GaAl2B2As5 (R3m), on the lattice of InAl2B2As5 by HSE06 → calculated VBM–CBM gap 0.92 eV
AgAu₆In₂ (C2/m) by SCAN → calculated VBM–CBM gap 0.00 eV